compound & symmetry & case & functional & result \\
\hline
WNb2CN2 & P3m1 & neutral O interstitial defect, cell size N_atoms = 24 & PBEsol & D(E) averaged from about 0.4 eV below to about 0.4 eV above E$_F$ 0.193 states/eV per atom \\
Ca$_6$As$_3$Br$_2$Cl & P31m, trigonal & - & PBE & volume 31.2 Å^3/atom \\
cubic zirconium oxide sulfide(0 0 1) surface & - & slab thickness = 8.5 Å & LDA & electron affinity 3.10 eV \\
CuAl$_4$(0 0 1) surface & I4/m, tetragonal & slab thickness = 3.9 Å & MACE-MPA-0 (machine-learned potential) & surface energy σ 0.86 J/m^2 \\